First-principles data

| Formula | System | Method | Remark | Base-10 logarithm of the per-site net rate in s⁻¹ at 150 °C, assuming no competing reactions | Base-10 logarithm of the per-site net rate in s⁻¹ at 250 °C, assuming no competing reactions | Base-10 logarithm of the per-site net rate in s⁻¹ at 350 °C, assuming no competing reactions |
|---|---|---|---|---|---|---|
| bare molybdenum(110) | reaction [C4H9S]* + Ru(EtCp)2 → EtCp* + [C4H9S]Ru(EtCp) (Ru(EtCp)2 = bis(ethylcyclopentadienyl)ruthenium) at a full inhibitor layer of butanethiol (bound by BuSH → C4H9S* + ½ H2; 5.9 per nm²), 1.54 nm² cell, gas at 10 Pa | transition-state theory on optB88-vdW//r²SCAN+rVV10 | not checked against measurements; a structure isn't fully relaxed; an inhibitor lifts off the surface, over an unknown barrier; from a constrained structure, not a true saddle; the final products' energy is unknown; with estimated vibrations | -99.5 | -80.8 | -68.0 |